Computed values

crystal, case, method, remark, binding energy Eb of the chlorine 2p3/2 level with respect to the vacuum level of the surface without adsorbates (calibrated to one measured line) [eV]
clean m-HfO2(-111), "Cl atom (bonded to Mo; 4.0 Å above the adsorbate-free surface's top heavy atom) of intact adsorbed MoOCl4, areal coverage of 0.76 per square nanometer", r2SCAN ΔSCF on r2SCAN+rVV10 geometries, "its lab check passed, but had no case like this; less sure, as electrons probably drifted into a level that the hole pulls down", 203.80
(101) facet of SiO2 in the α-cristobalite phase capped with 4.9 OCH3 per nm², "Cl atom (in Cl3Si; bonded to Si; one of 3 alike) of reacted SiCl4 (split into Cl3Si (on O) and CH3Cl (with CH3 from the slab, with no bond to the surface)), areal coverage of 0.61 per square nanometer", r2SCAN ΔSCF on r2SCAN+rVV10 geometries, "its lab check passed, but had no case like this; other products may be lower", 205.31